LDA run on half-Heusler yttrium platinum antimonide finished: enthalpy of formation = -1.24 eV per atom
PET-MAD-S 1.6 (machine-learned potential) run on Pb2GaSbO6 [P4/mmm] (remark: without LO-TO splitting) finished: highest Γ-point phonon frequency = 719 cm-1
PET-OMat-S (machine-learned potential) run on Cu2HgSiSe4 [#82], pressure: 1 GPa finished: volume = 23.0 Å³/atom
GGA-PBE run on GeScSbS4 [#119] finished: volume = 22.2 Å³/atom
PET-MAD-S 1.6 (machine-learned potential) run on cadmium(II) telluride [#139] finished: relative energy (rocksalt phase = 0) = 0.00 meV per atom
LDA run on MoCoAl10 [#148] finished: a-axis lattice constant = 4.850 angstrom, length of lattice vector c = 25.67 angstrom, volumetric mass density = 4.045 g/cm³, mean nearest-neighbour (NN) spacing = 2.639 angstrom, shortest Mo–neighbor distance in the first coordination shell = 2.696 angstrom, maximum distance from Mo to its first-shell neighbors = 2.800 angstrom
WC run on BST 50/50 [#225] (remark: doubtful: it includes the strain energy of another functional's geometry) finished: enthalpy of formation = -3.35 eV per atom
GGA-PBEsol run on TiNbSi2 [Fm-3m] finished: volume = 15.0 Å³/atom
PBE+D3(BJ) run on Ga2TeSe [#187], ordered P-6m2 structure with 30% unlike-atom pairs finished: a-axis lattice constant = 3.935 angstrom, length of lattice vector c = 16.28 angstrom, volumetric mass density = 5.264 g/cm³, mean nearest-neighbour (NN) spacing = 2.517 angstrom
rev-vdW-DF2 run on CaInNH2 [P-6m2] finished: enthalpy of formation = 0.06 eV per atom
GGA-PBEsol run on Fe6GaSn [#187] finished: volumetric mass density = 8.784 g/cm³, mean nearest-neighbour (NN) spacing = 2.491 angstrom, a-axis lattice constant = 5.225 angstrom, length of lattice vector c = 4.186 angstrom, mean distance d_avg of the 12 nearest atoms from the Fe site = 2.588 angstrom
WC run on NbMn2 Laves phase finished: electronic density of states near the Fermi level (within about 0.4 eV) = 1.448 states/eV per atom
PBE+D3(BJ) run on gallium monotelluride, atomically thin sheet, -0.75% in-plane biaxial strain finished: electron effective mass m* = 0.28 m_e
GGA-PBEsol run on CdMg4O5 [I-4m2] finished: volume = 12.7 Å³/atom
PBEsol+D3 run on Sr4Bi2O [#139] (remark: doubtful: it includes the strain energy of another functional's geometry) finished: enthalpy of formation = -1.57 eV per atom
MACE-MPA-0 (machine-learned potential) run on CuSbS2O8 [#6] finished: wavenumber of the lowest-lying optical phonon at the Brillouin zone centre (negative if imaginary) = 66.41 cm-1